Computed values

Q: What does optB88-vdW give for Al3LaNi (I4mm)?
A: The electronic density of states near the Fermi level (within about 0.2 eV) is 0.574 states/eV per atom.

Q: What does MS-PBEl give for MgLaSn (I4/mmm) (remark: doubtful: the average over energy may be far from the value at the Fermi level itself, and can even change the other way)?
A: The electronic density of states near the Fermi level (within about 0.2 eV) is 0.494 states/eV per atom.

Q: What does r2SCAN give for HfIn3Ti2 (P-3m1)?
A: The electronic density of states near the Fermi level (within about 0.2 eV) is 0.786 states/eV per atom.

Task: estimate the optB88-vdW result for MoRh (P2/m) (on the lattice of NbRh).
Answer: electronic density of states near the Fermi level (within about 0.2 eV) 0.840 states/eV per atom

Task: estimate the PBEsol+U result for TmBi2O4Br (P4/mmm).
Answer: electronic density of states near the Fermi level (within about 0.2 eV) 0.655 states/eV per atom, spin polarisation near the Fermi level -86.78 % and maximum site-projected spin moment 1.816 μB

Q: What does PBEsol give for OTi6 (P-31m)?
A: The electronic density of states near the Fermi level (within about 0.2 eV) is 0.753 states/eV per atom.

Task: estimate the revTPSS result for ordered HfTa0.5Nb0.5Ge (P-4m2).
Answer: electronic density of states near the Fermi level (within about 0.2 eV) 0.361 states/eV per atom

Q: What does HSE06 give for ordered ScSb0.5P0.5 (P6_3/mmc)?
A: The electronic density of states near the Fermi level (within about 0.2 eV) is 0.171 states/eV per atom, the Hill-averaged shear modulus GH is 52.89 GPa, the VRH-averaged elastic modulus E is 131.6 GPa, the stiffness matrix element C11 is 135.4 GPa, the stiffness matrix element C12 is 48.36 GPa and the stiffness matrix element C13 is 64.13 GPa.

Task: estimate the r2SCAN result for Cd2OTe (P3m1) (at 1 GPa).
Answer: electronic density of states near the Fermi level (within about 0.2 eV) 0.213 states/eV per atom and average Fermi velocity 4.104 10⁵ m/s

Q: What does PBEsol give for TiAgZnSn (P4mm)?
A: The electronic density of states near the Fermi level (within about 0.2 eV) is 0.555 states/eV per atom, the average Fermi velocity is 3.324 10⁵ m/s, the stiffness matrix element C11 is 151.7 GPa, the stiffness matrix element C12 is 71.35 GPa, the stiffness matrix element C13 is 80.87 GPa and the stiffness matrix element C33 is 129.1 GPa.

Task: estimate the r2SCAN result for PbSiSn (P3m1) (on the lattice of SnGeSi).
Answer: electronic density of states near the Fermi level (within about 0.2 eV) 0.159 states/eV per atom

Q: What does HSE06 give for La3N3Zn (P4/mmm)?
A: The electronic density of states near the Fermi level (within about 0.2 eV) is 0.318 states/eV per atom.

Task: estimate the r2SCAN+D3(BJ)-ATM result for 1T-TiTe2 (P-3m1) (+3% shear strain between [1-100] and [11-20]).
Answer: electronic density of states near the Fermi level (within about 0.2 eV) 0.427 states/eV per atom, average Fermi velocity 3.924 10⁵ m/s, strain energy 2.294 meV atom⁻¹ and τ_shear 0.926 GPa

Task: estimate the HSE06 result for Heusler MnNi2Sb (Fm-3m).
Answer: electronic density of states near the Fermi level (within about 0.2 eV) 0.302 states/eV per atom, spin polarisation near the Fermi level -1.61 % and maximum site-projected spin moment 4.271 μB

Task: estimate the MS-B86bl result for β-P2W (-2% biaxial strain in the (001) plane).
Answer: electronic density of states near the Fermi level (within about 0.2 eV) 0.159 states/eV per atom, strain energy 16.12 meV atom⁻¹ and average in-plane stress (σxx + σyy)/2 (tensile > 0) -8.946 GPa

Q: What does r2SCAN give for T′-CuLa2O4 (I4/mmm) (-1.5% biaxial strain in the (100) plane)?
A: The electronic density of states near the Fermi level (within about 0.2 eV) is 0.110 states/eV per atom, the strain energy is 4.147 meV atom⁻¹ and the average in-plane stress (σxx + σyy)/2 (tensile > 0) is -3.208 GPa.